orthorhombic Mg4La2IrRh (space group Amm2, no. 38) was studied in TM (remark: doubtful: it includes the strain energy of another functional's geometry), where its heat of formation equals -0.38 eV per atom.